Simulation summary

Q: What does r2SCAN+U give for KMn5O10 in P-1?
A: The largest atomic magnetic moment is 3.24 μ_B, the saturation magnetisation μ_0M_s is 0.62 T and the energy by which FM order is favored over the best competing order is -7 meV per magnetic atom.

Q: What does r²SCAN give for NaCuMn3Se4 in Cm?
A: The largest atomic magnetic moment is 4.18 μ_B, the saturation magnetisation μ_0M_s is 0.00 T and the energy by which FM order is favored over the best competing order is -199.6 meV per magnetic atom.

Task: estimate the r²SCAN result for CuAu2O4 in P4/m.
Answer: largest atomic magnetic moment 0.57 μ_B, saturation magnetisation μ_0M_s 0.00 T and energy by which FM order is favored over the best competing order -4 meV per magnetic atom

Task: estimate the r2SCANh result for PbCu2O4 in I41/a.
Answer: largest atomic magnetic moment 0.66 μ_B, saturation magnetisation μ_0M_s 0.00 T and energy by which FM order is favored over the best competing order -2 meV per magnetic atom